{"compound": "monoclinic gallium sesquioxide", "system": "pair made of an Al-for-Ga substitution and a native O interstitial, charge +1, spin 1/2, on the Ga site with 6 O at a mean 2.00 Å, about C1 symmetry, nucleus: Al with 6 O at 1.84 to 1.98 Å, part of the defect, 1.91 Å from the atom with the most spin", "method": "DD-PBE0 on HSE06 geometries", "quadrupole coupling eQVzz/h of ²⁷Al [MHz]": -2.31, "net spin on the atom (in its Voronoi cell) [electrons]": 0.000}
{"compound": "SiI adsorbed on Co/Si-terminated CoSi(100)", "method": "rev-vdW-DF2", "remark": "some starts fell apart, so it may be short-lived", "shortest bond from adsorbate Si to surface Co [Å]": 2.35, "shortest bond from adsorbate Si to surface Si [Å]": 2.52, "shortest bond from adsorbate I to surface Co [Å]": 2.57, "Si-I bond length within the adsorbate [Å]": 2.90}
{"compound": "a-InGaZnO4", "system": "O atom (bonded to 1 In and 2 Ga; 2.94 Å from the defect) at interstitial H (charge +1; as a hydroxyl; nearest metals Ga at 2.3 Å, In at 2.7 Å, In at 2.8 Å, Ga at 2.8 Å and In at 3.0 Å)", "method": "r2SCAN", "remark": "not checked against measurements; a learned potential made the glass; without the cell's charged background, about 0.2 eV higher per unit of positive charge; with the core hole its sign may differ", "initial-state O 1s binding-energy shift (relative to its element's mean in the defect-free film) [eV]": 0.64, "initial-state O 1s binding-energy shift (relative to the same atom without the defect) [eV]": 0.15}
{"compound": "cubic diamond (carbon)", "system": "substitutional Pd, charge state +2", "method": "HSE06 (partly with r2SCAN force constants) + T-matrix", "remark": "not checked against measurements; from a small supercell, whose images affect the defect strongly", "resonant phonon-scattering frequency [THz]": 5.5}